Computed values

With r²SCAN, we obtain for F5 Ga1 Hg1 (No. 71) a volume per atom of 14.7 A^3/atom.
With PET-OMAD-S (machine-learned potential), we obtain for Br3 Cl1 Cs2 Ge1 (No. 71) (-2% biaxial strain in the (001) plane) a volume per atom of 34.9 A^3/atom.
With GGA-PBEsol, we obtain for Pt5Ni4Cu (P4/mmm) a volume per atom of 12.9 A^3/atom.
With r²SCAN, we obtain for Ag1 As1 Cu2 O3 S1 (No. 8) a volume per atom of 14.2 A^3/atom.
Calculations on SiC2N4 (Pn-3m) with SCAN+rVV10 yield a volume per atom of 20.8 A^3/atom.
With PET-OMat-S (machine-learned potential), we obtain for Co2 Ge1 Ti1 (No. 123) a volume per atom of 12.7 A^3/atom.
With GGA-PBEsol, we obtain for Li2 Mn1 O6 Te1 (No. 146) (spins parallel) a volume per atom of 9.4 A^3/atom.
Calculations on PdIn (Pm-3m) (+1.2% biaxial strain in the (110) plane) with GAM yield a volume per atom of 18.8 A^3/atom.
Calculations on Bi1 Pt3 Sb2 (No. 63) with HSE yield a volume per atom of 21.3 A^3/atom.
Calculations on Al9 Co2 Cu4 (No. 164) with GGA-PBEsol yield a volume per atom of 14.1 A^3/atom.
Calculations on CrF6 (R-3) with rev-vdW-DF2 (remark: doubtful: two programs disagree under rev-vdW-DF2) yield a volume per atom of 12.7 A^3/atom.
With GGA-PBEsol, we obtain for Pb1 S1 Se3 Zn3 (No. 25) (+0.5% uniaxial strain along [010]) a volume per atom of 24.7 A^3/atom.